Calculated properties

(1,3-cyclohexadiene)(p-cymene)ruthenium adsorbed on a-SiO$_{2}$ slab with 4.1 surface OH per nm² (lateral cell area 1.45 nm², under 10 Pa of gas) was studied in transition-state theory on rev-vdW-DF2//r2SCAN+rVV10 (remark: not checked against measurements; one patch of a glass that a learned potential made; the slab has a lower form), where its log10 θ$_{mol}$,eq (fractional, non-reactive) at 250 °C equals -5.4.
Bis(ethylcyclopentadienyl)ruthenium adsorbed on a full inhibitor layer of 3-hexyne (bound by hexyne → C6H9* + ½ H2; 3.2 per nm²), less one molecule per cell, on clean Ru(0001) (lateral cell area 1.57 nm², under 10 Pa of gas) was studied in transition-state theory on optB88-vdW//r2SCAN+rVV10 (remark: not checked against measurements; with estimated vibrations), where its log10 θ$_{mol}$,eq (fractional, non-reactive) at 250 °C equals -6.2.
Dimethylbis(methylcyclopentadienyl)hafnium adsorbed on a full inhibitor layer of acetylacetone (enol) (bound by Hacac + NH2* → C5H7O2* + NH3; 3.4 per nm²) on amorphous Si$_{3}$N$_{4}$ with 4.3×10¹⁴ cm⁻² NH$_{2}$ and 4.3×10¹⁴ cm⁻² NH (lateral cell area 1.16 nm², under 10 Pa of gas) was studied in transition-state theory on optB88-vdW//r2SCAN+rVV10 (remark: not checked against measurements; one patch of a glass that a learned potential made; the slab has a lower form; with estimated vibrations), where its log10 θ$_{mol}$,eq (fractional, non-reactive) at 250 °C equals -5.9.